Computed values

perovskite NaTaO3 ((001) film at -1% biaxial strain, space group Pnma, pseudocubic axes a ≤ b) was studied in PBEsol on r²SCAN+rVV10 geometries (remark: not checked against measurements), where its average a-axis dynamical effective charge of sodium equals 1.07 e, its average Born effective charge of Na along the b axis equals 1.07 e, its Born effective charge along c averaged over all Na ions equals 1.08 e, its average a-axis dynamical effective charge of tantalum equals 8.28 e, its average Born effective charge of Ta along the b axis equals 8.28 e and its Born effective charge along c averaged over all Ta ions equals 8.29 e.